Calculated properties

We ran ωB97X-D3(BJ) on the reactant adduct in the vapor-phase ligand-exchange step TaH$_{3}$(CH$_{3}$O)$_{2}$ + BH$_{3}$ → TaH$_{4}$(CH$_{3}$O) + BH$_{2}$OCH$_{3}$ (S = 0) and found that its distance between the Ta and O atoms whose bond is broken in the reaction is 1.86 Å, its Ta-O Mayer bond order (bond broken by the reaction) is 1.17, its distance between the B and H atoms whose bond is broken in the reaction is 1.26 Å, its B-H Mayer bond order (bond broken by the reaction) is 0.64, its r(Ta–H) for the bond made in the reaction is 2.03 Å and its Ta-H Mayer bond order (bond formed by the reaction) is 0.30.